Tl₃Np₂TiS₆ in C2/m by DFT (r2SCAN) → size of the spin moment per neptunium atom with spin-orbit interaction included 3.43 Bohr magnetons, size of the spin moment per titanium atom with spin-orbit interaction included 0.92 Bohr magnetons, net spin moment with SOC 8.73 μB per formula unit
CrAu₆Zn in P4/mmm by DFT (r2SCAN) → size of the spin moment per chromium atom with spin-orbit interaction included 3.86 Bohr magnetons
CsLiReCl6 in P312 by r2SCAN+rVV10 → size of the spin moment per rhenium atom with spin-orbit interaction included 1.79 Bohr magnetons
Bi₂CrO₆ in P4₂/mnm by DFT (r2SCAN) → size of the spin moment per chromium atom with spin-orbit interaction included 2.23 Bohr magnetons